| Formula | Symmetry | System | Method | Remark | Surface energy [J/m²] |
|---|---|---|---|---|---|
| Ti3MoCo2(110) surface | Fmm2, #42 | slab thickness = 6.4 Å | DFT-LDA | doubtful: it includes the strain energy of another functional's geometry | 2.76 |
| ZrTi4N5(100) surface | C2/m, #12 | slab thickness = 17.5 Å | DFT (r2SCAN) | doubtful: it includes the strain energy of another functional's geometry | 2.72 |
| GeSnO4 | Cmmm | (010) surface, 13.3 Å film | SevenNet-l3i5 (machine-learned potential) | - | 0.93 |
| HfTa2C3 | P-3m1 | (10-10) surface, 11.0 Å film | DFT-LDA | doubtful: it includes the strain energy of another functional's geometry | 4.22 |
| Fe3PtNi2 | Cmmm | (100) surface, 5.5 Å film | DFT (PBE) | - | 2.23 |
| Sb4Se3Te3(110) surface | P-1, #2 | slab thickness = 14.0 Å | r²SCAN+rVV10 | doubtful: it includes the strain energy of another functional's geometry | 0.35 |
| HfTiSi2(010) surface | P2_1/m, #11 | slab thickness = 5.6 Å | DFT (PBE) | - | 1.83 |
| HfW(110) surface | Pm-3m, #221 | slab thickness = 9.3 Å | DFT (r2SCAN) | doubtful: it includes the strain energy of another functional's geometry | 2.25 |
| barium monosilicide (BaSi) | Cmcm, #63 | (100) slab, slab thickness = 9.9 Å | BLYP | doubtful: it includes the strain energy of another functional's geometry | 0.76 |
| rocksalt scandium phosphide(001) surface | Fm-3m, #225 | slab thickness = 8.0 Å | DFT (PBE) | - | 0.76 |
| Hf2ZrC3(001) surface | Immm, #71 | slab thickness = 19.6 Å | DFT (PBE) | doubtful: it includes the strain energy of another functional's geometry | 3.62 |
| Ca4PAsI2(010) surface | C2/m, #12 | slab thickness = 10.9 Å | PET-MAD-S 1.6 (machine-learned potential) | - | 0.77 |
| MgMn2Ir(100) surface | Ama2, #40 | slab thickness = 6.7 Å | MACE-MPA-0 (machine-learned potential) | not the ground state | 1.27 |
| copper indium oxide (CuInO2) | R3m, #160 | (11-20) slab, slab thickness = 5.2 Å | DFT (PBE) | - | 0.64 |
| Pb2SeTe(11-20) surface | R-3m, #166 | slab thickness = 4.4 Å | DFT (PBE) | doubtful: it includes the strain energy of another functional's geometry | 0.16 |
| nisbite (nickel diantimonide) | - | (100) slab, slab thickness = 5.2 Å | PET-OMat-S (machine-learned potential) | - | 1.04 |
| CoNi2Si6 | Immm | (100) surface, 7.6 Å film | DFT-LDA | doubtful: it includes the strain energy of another functional's geometry | 1.82 |
| lithium metatitanate (Li2TiO3) | C2/c, #15 | (010) slab, slab thickness = 4.3 Å | MACE-MPA-0 (machine-learned potential) | - | 2.02 |
| Pb3S2Se(11-20) surface | P-3m1, #164 | slab thickness = 4.3 Å | PET-MAD-S 1.6 (machine-learned potential) | - | 0.22 |
| TiNiSi4(11-20) surface | R-3m, #166 | slab thickness = 7.3 Å | DFT (PBEsol) | - | 1.64 |
| CoPtAuCu | Pmm2 | (110) surface, 8.9 Å film | SevenNet-0 (machine-learned potential) | - | 1.29 |
| Cu2NI(100) surface | C2, #5 | slab thickness = 9.3 Å | PET-OMat-S (machine-learned potential) | - | 0.24 |
| WNi(110) surface | P4/mmm, #123 | slab thickness = 9.4 Å | DFT (PBEsol) | - | 3.10 |
| SnSiO4(010) surface | Pc, #7 | slab thickness = 10.7 Å | LAK | doubtful: it includes the strain energy of another functional's geometry | 0.94 |
| Mg2CdZn2Te5 | Imm2 | (010) surface, 4.4 Å film | DFT (PBEsol) | - | 0.28 |
| In4GaAs2Sb3(010) surface | Cm, #8 | slab thickness = 4.4 Å | DFT (PBEsol) | - | 0.39 |
| In2GaP2As(010) surface | Imm2, #44 | slab thickness = 6.1 Å | DFT (PBE) | doubtful: it includes the strain energy of another functional's geometry | 0.66 |
| NaTl-type LiZn | Fd-3m | (111) surface, 14.2 Å film | revPBE | doubtful: it includes the strain energy of another functional's geometry | 0.80 |
| Al2NP(11-20) surface | P3m1, #156 | slab thickness = 3.5 Å | DFT-LDA | doubtful: it includes the strain energy of another functional's geometry | 0.56 |
| HZO (HfZrO4) | P2_1, #4 | (001) slab, slab thickness = 15.6 Å | DFT (PBEsol) | - | 2.24 |
| VPtNi(010) surface | Imm2, #44 | slab thickness = 9.1 Å | DFT (PBE) | - | 2.71 |
| tungsten mononitride (WN) | P6_3mc, #186 | (10-10) slab, slab thickness = 10.0 Å | MACE-MPA-0 (machine-learned potential) | - | 1.82 |